S→Al substitution (S in place of Al) at the Σ3 (111)[1-10] symmetric tilt GB in CsCl-structure IrAl, area per solute atom of 0.62 nm²
functional: RPBE
remark: not checked against measurements
E_seg at the most stable segregation site, relative to a substitutional site in bulk IrAl (negative if bound): -1.49 eV

Mn substituting for Al at the coincidence interface of IrAl(110) with Ta-terminated WC-type TaN(0001), one solute atom per 1.14 nm², matched at 9:16 surface cells, rotated by 5.9°, TaN strained by -0.4% and -4.2%
functional: r²SCAN
remark: not checked against measurements; an idealized interface, with no sites tried inside the TaN
E_seg at the most stable segregation site, relative to a substitutional site in bulk IrAl (negative if bound): 0.15 eV